When La on Zr's site next to La on Zr's site in monoclinic ZrO2 (space group P21/c) (charge -1, spin 1/2, about C1 symmetry, nucleus: Zr with 7 O at 2.07 to 2.20 Å, 2.18 Å from the atom with the most spin) is calculated with DD-PBE0 on HSE06 geometries (remark: this charge is never the stable one; the isotropic part is numerically unsure by about 3 MHz; the isotropic part lacks core polarization), the isotropic ⁹¹Zr hyperfine coupling a is 11.0 MHz.

When carbon incorporated on the oxygen sublattice next to silicon incorporated on the hafnium sublattice in ZrHfO₄ (space group Pc, No. 7) (polar orthorhombic phase, Hf and Zr in alternate (001) planes, charge -1, spin 1/2, on the O site with 2 Hf and 2 Zr at a mean 2.19 Å, about C1 symmetry, nucleus: Zr with 6 O at 2.04 to 2.28 Å and 1 C at 2.33 Å, 2.33 Å from the atom with the most spin) is calculated with DFT-HSE06 (remark: this charge is never the stable one; the isotropic part is numerically unsure by about 3 MHz; the isotropic part lacks core polarization), the isotropic ⁹¹Zr hyperfine coupling a is -29.0 MHz.